Compound, Space group, Method, E_f [eV per atom]
AsH2Li4PSr2, Amm2, PBEsol, -0.8
Co2Cu2Mo3Ni8W, I4/mmm, PBEsol, 0.2